tetragonal Cs2RuBrCl5 [#107]
functional: DFT (LDA)
remark: doubtful: it includes the strain energy of another functional's geometry
energy of mixing ΔE_mix (reference states: Cs2RuBr6 and Cs2RuCl6, both in space group Fm-3m): 4.463 meV per atom